Calculations on BaGa2SeSTe2 in Ama2 with r²SCAN yield a Γ-point frequency of the computational cell's topmost phonon branch of 338.1 cm-1 and a formation energy referenced to the Cccm phases of BaGa2Se2Te2 and BaGa2S2Te2 of 0.923 meV atom⁻¹.
Calculations on NaIrSeS in Cm, #8 with PET-OMAD-S (machine-learned potential) yield a Γ-point frequency of the computational cell's topmost phonon branch of 324.6 cm-1 and a formation energy referenced to the R-3m phases of NaIrS2 and NaIrSe2 of 7.939 meV atom⁻¹.
With EAM (force field), we obtain for Mo4Cu in P-1, #2 a Γ-point frequency of the computational cell's topmost phonon branch of 274.6 cm-1.
With r2SCAN+D3(BJ), we obtain for ordered Ba1.5Ca1.5SrTa2O9 in P-6, #174 a Γ-point frequency of the computational cell's topmost phonon branch of 841.0 cm-1.
With r²SCAN, we obtain for BaCa2I5Br in Cm, #8 a Γ-point frequency of the computational cell's topmost phonon branch of 190.8 cm-1 and a formation energy referenced to the P-31m phases of BaCa2Br6 and BaCa2I6 of 1.808 meV atom⁻¹.
With r²SCAN, we obtain for ordered Mg0.5Zn0.5S0.75Se0.25 in Cmm2, #35 a Γ-point frequency of the computational cell's topmost phonon branch of 347.0 cm-1.
With HSE06, we obtain for RbTlPdF3Br in Pm, #6 a Γ-point frequency of the computational cell's topmost phonon branch of 504.2 cm-1 and a formation energy referenced to the Amm2 phases of Rb2PdF3Br and Tl2PdF3Br of -0.849 meV atom⁻¹.
Calculations on AgInTeSe in I2_12_12_1, #24 with r²SCAN yield a Γ-point frequency of the computational cell's topmost phonon branch of 193.2 cm-1 and a formation energy referenced to the I-42d phases of AgInTe2 and AgInSe2 of 11.83 meV atom⁻¹.
With PBEsol, we obtain for V2Rh2ZnIn in P4mm, #99 a Γ-point frequency of the computational cell's topmost phonon branch of 332.9 cm-1 and a formation energy referenced to the P4/nmm phases of VRhZn and VRhIn of 47.11 meV atom⁻¹.
With HSE03, we obtain for KClF in I4/mmm, #139 a Γ-point frequency of the computational cell's topmost phonon branch of 490.4 cm-1.
With HSE06, we obtain for Na2Li2Ca4SbAsP2 in Pm a Γ-point frequency of the computational cell's topmost phonon branch of 329.8 cm-1 and a formation energy referenced to the Pm phases of NaLiCa2AsP and NaLiCa2SbP of 1.729 meV atom⁻¹.
With SevenNet-l3i5 (machine-learned potential), we obtain for Ti3RuRh2 in P4/mmm, #123 a Γ-point frequency of the computational cell's topmost phonon branch of 257.7 cm-1.
Calculations on Zn2VO4 in Fd-3m with PBEsol yield a Γ-point frequency of the computational cell's topmost phonon branch of 709.6 cm-1 and a largest atomic spin magnetic moment of 0.802 Bohr magnetons.
With r2SCAN+D3(BJ), we obtain for Ni2CuAgC8N8 in Amm2, #38 a Γ-point frequency of the computational cell's topmost phonon branch of 2309 cm-1 and a largest atomic spin magnetic moment of 0.714 Bohr magnetons.
Calculations on Ag2CdSiSe2Te2 in C2, #5 with r²SCAN yield a Γ-point frequency of the computational cell's topmost phonon branch of 392.6 cm-1.
Calculations on CaNbNO2 in I4cm, #108 (cell parameters taken from SrNbNO2) with HSE06 yield a Γ-point frequency of the computational cell's topmost phonon branch of 951.5 cm-1.